rocksalt barium telluride, under uniaxial strain of +1.2% in the [001] direction by MACE-MPA-0 (machine-learned potential) → elastic strain energy 1.336 meV atom⁻¹, uniaxial tensile stress (negative in compression) 0.786 GPa